G₀W₀@r²SCAN + r²SCAN relaxation energies gives interstitial K in wurtzite BeO (P63mc) (remark: a lower state may be missing; the carriers may be the host's own; the host's gap may be too narrow; the carriers probably lie mostly on the host's atoms; not converged with the cell's size; not checked against measurements) an E(0/+) - E_VBM of 8.18 eV.
ωB97X-D3(BJ) predicts that the reactant complex of the gas-phase oxidative addition Ru(CH3)Cp(CO) + Cl2 → Ru(CH3)CpCl2(CO) (singlet state) has an entropy relative to the separated reactants at 298 K and 1 bar of -154.8 J/(mol K) and a sum of Hirshfeld charges on the atoms of the first reactant of 0.00 e.
r2SCAN meta-GGA predicts that polar orthorhombic (Pca21) Hf0.75Zr0.25O2 with La on 6.25% of the cation sites and compensating vacancies on 1.56% of the O sites (stress-free, one quasi-random Hf23Zr7La2O63 cell, uniform polarization reversal with oxygen crossing the cation planes, through Pbcm) (remark: not checked against measurements) has a polarization reversal barrier of 155.5 meV per formula unit, an energy of the switched state relative to the initial state, with the dopant sites unchanged of 5.2 meV per formula unit and a ½ΔP on switching, c-axis component of 67.1 μC/cm².
r²SCAN+rVV10 gives the band of the bend of OH bonded to In and Zr (the 2nd highest in wavenumber of 3 such; one mode per cell) at the reacting site after the step O-ZrCl3* + H2O → O-ZrCl2(OH)* + HCl (earlier: ZrCl4 binds at O-H and loses Cl as HCl) on amorphous InGaZnO₄ surface model (OH coverage = 6.9 nm⁻²) (supercell cross-section 1.2 nm²) (remark: such values missed their lab check in r2SCAN+rVV10; one small patch, and a learned potential made the glass; other bonds also changed, which the equation doesn't show; the product may have lower forms) a ν̃_harm of 888 cm⁻¹ and a vibrational wavenumber in the harmonic approximation with hydrogen exchanged for deuterium of 645 cm⁻¹.
PBEsol on rescaled r²SCAN geometries predicts that a freestanding NW (wire axis ∥ [001], D = 0.86 nm) of IrSi (Pnma) (26 atoms/cell, cell formula Ir₁₃Si₁₃, 300 K, I ∥ wire axis) (remark: not checked against measurements) has a conductance in the ballistic limit (Fermi energy shifted by -0.2 eV) of 2.22 G₀, a conductance in the ballistic limit (Fermi energy shifted by -0.1 eV) of 2.56 G₀, a conductance in the ballistic limit (Fermi energy shifted by +0.1 eV) of 2.68 G₀ and a conductance in the ballistic limit (Fermi energy shifted by +0.2 eV) of 2.39 G₀.
harmonic transition-state theory on r²SCAN+rVV10//rev-vdW-DF2 gives the reaction H2* + I* → HI* + H* on Al/Cu-terminated η2-CuAl(001) (axes b < c < a) (remark: the same calculation in rev-vdW-DF2 missed its lab check on barriers) a log10(kf/s⁻¹) at 200 °C, per site at unit coverages of -4.4, a log10(kf/s⁻¹) at 300 °C, per site at unit coverages of -1.8, a log10(kf/s⁻¹) at 400 °C, per site at unit coverages of 0.0 and a log10 of the backward rate constant in site⁻¹ s⁻¹ at 300 °C and unit coverages of 12.5.
HSE06 on r²SCAN geometries gives an O atom (neighbours Zn at 1.98 Å (which has 4 O), In at 2.08 Å (4 O), Ga at 2.20 Å (4 O), In at 2.39 Å (6 O); 1.7 Å from the defect) at an O vacancy with one H 4.0 Å away (charge 0; as H on metal; the missing O was bonded to 2 In and 2 Ga; the metals nearest to the vacant site are In at 1.7 Å, Zn at 1.8 Å, Ga at 2.2 Å, Ga at 3.2 Å and Ga at 3.6 Å) in amorphous InGaZnO_x (In/Ga/Zn molar ratio 2/3/1) (remark: a learned potential made the glass; it may ionize in a larger cell; this form is never the stable one in HSE06) a s-like net spin within the atom's PAW radius of 0.007 electrons and a p component of the local spin magnetization in the PAW sphere of 0.094 electrons.
HSE06-D3(BJ) on r²SCAN+rVV10 geometries predicts that a bilayer of WSiGeN4 (N-Ge-N-W-N-Si-N from the bottom) on WSiGeN4 (N-Si-N-W-N-Ge-N from the bottom) in AbBcBbA AbBcBbA stacking (site order: bottom to top, uppercase = anion) (remark: not checked against measurements; sensitive to the layer spacing, which this method didn't relax) has an energy vs. the AbBcBbA BcCaCcB stacking of 97.95 meV per unit cell.